Computed values

| Formula | Symmetry | Theory | Volume [Å³ per atom] |
|---|---|---|---|
| BiAlPAs | P3m1 | LAK | 29.0 |
| GeC | R$\bar{3}$m | SevenNet-0 (machine-learned potential) | 12.6 |